Calculated properties

optB88-vdW//r2SCAN+rVV10 predicts that the reaction MoO2Cl2 → MoO2Cl* + Cl* (with one of the surface's O pulled off it and onto the Mo in the product's settled form) on amorphous HfO2 with 6.7 F per nm² (1.19 nm² cell) (remark: not checked against measurements; one patch of a glass that a learned potential made; the slab has a lower form) has a reaction energy (from the separated reactants to the adsorbed products, with the surface annealed) of -1.80 eV.